An O atom (bonded to 3 In and 1 Ga; to 2 In and 1 Ga without the defect; 2.65 Å from the defect) at an O vacancy (charge 0; the missing O was bonded to 2 In and 2 Ga; nearest metals Ga at 1.7 Å, In at 1.8 Å, In at 2.4 Å, Ga at 2.5 Å and In at 3.3 Å) in low-density a-InGaZnO4 model with ρ = 5.53 g·cm⁻³ was studied in r2SCAN (remark: not checked against measurements; a learned potential made the glass; with the core hole its sign may differ), where its initial-state O 1s core-level shift (CLS) from the mean O binding energy in the defect-free film equals 0.00 eV and its O 1s binding energy shift in the initial-state approximation, relative to the same atom without the defect equals 0.11 eV.